SrYPt2Ga2 in P-3m1 was studied in HSE06, where its ΔH_f equals -1.1 eV atom⁻¹. In5GaAl2O12 in P1 (+1% biaxial strain in the (100) plane) was studied in PBEsol, where its calculated lowest direct bandgap equals 1.887 eV. Within PBEsol+D3(BJ), NaBeAs in P-6m2 is found to have a frequency of the lowest Γ-point optical mode (negative values denote imaginary frequencies) of 141.2 1/cm. BaMgZnGa2 in F222 was studied in r2SCAN, where its cell volume per atom equals 24 Å³/atom. Within PET-OMat-S (machine-learned potential), MnFe3 in Pm-3m is found to have a speed of sound (longitudinal, polycrystalline) of 4.131 km/s, a polycrystalline transverse sound velocity of 2.871 km/s and a Debye characteristic temperature from elastic data of 417.0 K. tetragonal calcium zinc germanide CaZn₃Ge in I4mm, #107 was studied in r2SCAN (remark: doubtful: it relaxed to a cell whose proportions differ from the given one's by over 8%), where its cell volume per atom equals 18 Å³/atom. Within PET-MAD-S 1.6 (machine-learned potential), tetragonal intermetallic YMgPd₆ in P4/mmm, #123 is found to have a ΔH_f of -0.7 eV atom⁻¹. delafossite CuGaO₂ ((101̄0) biaxial strain, ε = +0.5%) was studied in r2SCAN, where its frequency of the lowest Γ-point optical mode (negative values denote imaginary frequencies) equals 132.7 1/cm. Within mBEEF, orthorhombic indium aluminum arsenide In₄AlAs₅ in Imm2, #44 is found to have an electron band mass of 0.03 mₑ. tetragonal Zr₃BC₃ in P4/mmm, #123 was studied in PET-OMAD-S (machine-learned potential), where its bulk modulus K equals 192 GPa. monoclinic SnPtS₂TeSe in C2/m, #12 (under uniaxial strain of +1.2% in the [010] direction) was studied in HSE06+D3(BJ), where its calculated E_g equals 0.9 eV. Mg4Cd2TeSe5 in P1 (+2% uniaxial strain along [001], other dimensions held) was studied in HSE06, where its calculated E_g equals 2.6 eV. tetragonal copper uranium oxide Cu₃UO₄ in I4/mmm, #139 was studied in r2SCAN (remark: doubtful), where its frequency of the lowest Γ-point optical mode (negative values denote imaginary frequencies) equals -56.42 1/cm. Within MACE-MPA-0 (machine-learned potential), monoclinic intermetallic LaNi₃ZnAl in P2/m, #10 is found to have a bulk modulus K of 102 GPa. NaNdSe2 in R-3m was studied in PBEsol+U, where its largest local magnetic moment (spin contribution) equals 2.986 μB. Within PBEsol, tetragonal potassium gallium bromide K₄GaBr₅ in I4, #79 (remark: without LO-TO splitting) is found to have a top zone-centre optical mode of 127 1/cm.